[revPBE0] Cs3RbPd2Te4 (C2), at 2 GPa: computed bandgap = 1.90 eV
[PBEsol] cubic RbLiSeO4 (F-43m) (remark: without LO-TO splitting): top zone-centre optical mode = 897 cm-1
[r2SCAN] tetragonal NaPbTeF (P4/nmm), external pressure of 6 GPa: mean atomic volume = 21.9 Å3/atom
[PBEsol] tetragonal SrAgAl6 (P4/mmm): mean atomic volume = 20.4 Å3/atom
[TASK] orthorhombic Hf3TaN4 (Pmm2): average DOS within approximately ±0.2 eV of the Fermi level = 0.292 states/eV per atom
[rigid-ion Morse (force field)] monoclinic Sc2TiSnO7 (Cm) (remark: doubtful: it relaxed to a cell whose proportions differ from the given one's by over 8%): lowest Γ-point phonon frequency excluding acoustic modes (imaginary reported as negative) = -78.01 cm-1
[r2SCAN] tetragonal YZnSbO (P4/nmm): density = 6.204 g/cm^3, average nearest-neighbor distance = 2.489 Å, cell length a = 4.070 Å, lattice parameter c = 9.439 Å, mean bond length between the Sb site and its 4 nearest neighbours = 2.701 Å
[PBEsol] orthorhombic Mg7CdO8 (Cmmm) (remark: without LO-TO splitting): top zone-centre optical mode = 613 cm-1
[r2SCAN+D3(BJ)] ZnBeSe2 (I-42d), +4.5% shear strain between [110] and [001]: ε(0) = 8.5
[PBEsol] orthorhombic CdZn3Te4 (Amm2): E_form = -0.38 eV per atom
[PBEsol] monoclinic ZnPb2Br5Cl (Cm) (remark: without LO-TO splitting): top zone-centre optical mode = 214 cm-1
[WC] cubic Al2RuCu (Fm-3m): average DOS within approximately ±0.2 eV of the Fermi level = 0.399 states/eV per atom, mean Fermi speed = 6.896 10⁵ m/s
[PBEsol] hexagonal iron monosilicide (FeSi) (P63/mmc): mean atomic volume = 14.9 Å3/atom
[HLE17] rhombohedral BeZn4S3Te2 (R3m): conduction-band effective mass = 0.24 m_e
[r2SCAN] orthorhombic MnHgS2 (Pmc21) (remark: not the ground state): mean atomic volume = 23.9 Å3/atom
[HISS] rhombohedral CoPdNi2 (R3m), +1.2% isotropic strain within the (0001) plane (remark: doubtful: the cell isn't fully relaxed): mean atomic volume = 13.2 Å3/atom